Crystal; Symmetry; Functional; Average electronic part of the relative permittivity; n_∞ (orientational average)
CsSnFBr2; P21/m; GGA-PBEsol; 4.080; 2.020